Calculations on the reaction OH(surface) + HCl(g) → Cl(surface) + H2O(g) on hydroxylated, reconstructed tetragonal SrTiO3(001) with a SrO termination, twofold Sr-bridging OH and lattice OH, following replacement of 3.3 OH per nm² by Cl (surface unit cell of 1.21 nm²) with HSE06//r2SCAN+rVV10 (remark: not checked against measurements) yield an average ΔE of reaction over the coverage range from zero to the present coverage of -0.98 eV and an average reaction energy from 1.7 per nm² to this coverage of -0.87 eV. With HSE06//r2SCAN+rVV10, we obtain for the reaction HI(g) → I(surface) + 1/2 H2(g) on clean p(2×2)-reconstructed Si(100) surface with asymmetric (buckled) dimers after uptake of 5.1 I atoms/nm² (surface unit cell of 1.18 nm²) (remark: r2SCAN+rVV10 missed its lab check on metals) an average ΔE of reaction over the coverage range from zero to the present coverage of -1.68 eV. With RPBE//r2SCAN+rVV10, we obtain for the reaction O(g) → O(surface) on Ge(111), with one Cl on each top Ge atom, after adsorbing 0.8 O per nm² (1.25 nm² cell) (remark: r2SCAN+rVV10 missed its lab check on metals; a rebuilt layer, which a real surface needn't reach) an average ΔE of reaction over the coverage range from zero to the present coverage of -3.78 eV. Calculations on the reaction F(g) → F(surface) on initially bare Rh(111), after adsorbing 8.0 F per nm² (0.75 nm² cell) with r2SCAN+rVV10 (remark: this method missed its lab check; r2SCAN+rVV10's magnetism here may be an artefact) yield an average ΔE of reaction over the coverage range from zero to the present coverage of -3.58 eV. Calculations on the reaction HCl(g) → HCl(surface, split or whole) on AlN(0001), with NH2 on three in four of the top Al atoms and NH3 on the rest, after adsorbing 1.0 HCl per nm² (1.00 nm² cell) with HSE06//r2SCAN+rVV10 (remark: not checked against measurements; a rebuilt layer, which a real surface needn't reach; the polar slab has an unscreened field) yield an average ΔE of reaction over the coverage range from zero to the present coverage of -1.36 eV.